Calculated properties

When trigonal Ge3S4Te2 in P3m1, trigonal (-0.5% biaxial strain parallel to (0001)) is calculated with r²SCAN+D3(BJ), the lattice constant a is 3.438 Å, the length of lattice vector c is 19.38 Å, the mass density is 5.034 g/cm3, the mean NN distance is 2.529 Å, the smallest first-neighbour distance of sulfur is 2.386 Å and the distance from sulfur to the furthest atom in its first coordination sphere is 2.419 Å.
We ran DFT (r2SCAN) on rhombohedral BaAgZn2 in R-3m, rhombohedral and found that its lattice constant a is 4.529 Å, its length of lattice vector c is 17.33 Å, its mass density is 6.083 g/cm3 and its mean NN distance is 2.821 Å.